Calculated properties

RPBE//rev-vdW-DF2 predicts that Al(CH$_3$)$_2$Cl on the mixed aluminum/ruthenium-terminated RuAl (110) surface (remark: the same calculation in rev-vdW-DF2 missed its lab check on binding energies; some starts fell apart, so it may be short-lived) has a ΔG$_{ads}$ (harmonic approximation, 200 °C, 10 Pa) of 0.53 eV, a ΔG$_{ads}$ (harmonic approximation, 300 °C, 10 Pa) of 0.80 eV and a ΔG$_{ads}$ (harmonic approximation, 400 °C, 10 Pa) of 1.07 eV. r2SCAN+rVV10//rev-vdW-DF2 predicts that adsorbed TaI$_5$ on the aluminum-terminated (110) surface of Al$_3$Ta already bearing 5.0 C$_2$H$_5$ per square nanometer (supercell area of 1.4 nm²) (remark: the same calculation in rev-vdW-DF2 missed its lab check on clean surfaces; an adsorbed state may be short-lived; it binds differently on the clean surface) has a change in E$_{ads}$ with respect to the pristine surface (positive = less strongly bound) of 2.17 eV. r2SCAN+rVV10 on r2SCAN geometries predicts that an additional iridium atom in an amorphous Si-rich SiN:H matrix with 13 atomic percent hydrogen (+1 charge state, Fermi level at the middle of the gap, averaged over supercells using the most stable site in each) (remark: not checked against measurements; the glass is a bond-switching model; the glass settled further in some cells) has a dissolution energy relative to bulk Ir of 0.88 eV and a solution energy relative to an isolated Ir atom of -6.69 eV. HISS predicts that Tc on Si's site in beta-Si3N4 in P63/m (net spin 1 μB at charge -2 and 0 μB at charge -3, in a metastable form at charge -2) (remark: one charge is never the lowest (negative U); this method missed its lab check) has a (-2/-3) charge transition level above the VBM of 3.93 eV and a (-2/-3) charge transition level below the CBM of 2.70 eV. G0W0@ωB97X-D3(BJ)//ωB97X-D3(BJ) gives gaseous CF3OCF=CF2 (name: perfluoro(methyl vinyl ether)) (remark: not checked against measurements) an E$_B$ of occupied level 10 (numbered from the HOMO, degenerate levels grouped) of 20.1 eV, an E$_B$ of occupied level 11 (numbered from the HOMO, degenerate levels grouped) of 20.9 eV, an E$_B$ of occupied level 12 (numbered from the HOMO, degenerate levels grouped) of 21.6 eV, an E$_B$ of occupied level 13 (numbered from the HOMO, degenerate levels grouped) of 22.8 eV, an E$_B$ of occupied level 14 (numbered from the HOMO, degenerate levels grouped) of 24.6 eV and an E$_B$ of occupied level 15 (numbered from the HOMO, degenerate levels grouped) of 26.7 eV. rev-vdW-DF2 predicts that the reaction Al(N(CH3)2)* → Al* + N(CH3)2* on Al/Rh-terminated RhAl(110) precovered with 15.8 Al per nm² (supercell area of 1.01 nm²) (remark: this method puts whole depositions too far uphill; the surface itself rearranges) has a reaction energy at infinite separation of the adsorbed species of 0.35 eV. r2SCAN+rVV10 with HSE06 band edges predicts that a Cl substitutional on As (ClAs) in ordered AlSb$_{0.75}$As$_{0.25}$ in P-43m (chemically ordered alloy) has a highest stable charge state of 2 e and a lower limit of the stable charge states of 0.00 e. ωB97M-V/C-PCM//B3LYP-D4 gives hydrolytic Si–N scission mediated by aqueous NH$_3$ in a Si(OH)$_2$F-NHSiH$_3$ cluster representing silicon nitride (plus 3 explicit H2O, etchant conc. 1 M, proceeding associatively) (remark: this method missed its lab check; the change with temperature is unreliable; ωB97M-V's Si-N barriers are far below those from measured etch rates) a log10 k (Eyring, per bond, k in s⁻¹, 80 °C, 1 M etchant) of 5.6.